[HSE06 on r2SCAN+rVV10 geometries] SnS-type Janus monolayer PbSnTe2 having Sn–Te atoms on the top face and Pb–Te atoms on the bottom face, fixed-lattice uniform reversal (remark: not checked against measurements; not at this method's own saddle): FE switching barrier height = 3.65 meV per 4-atom cell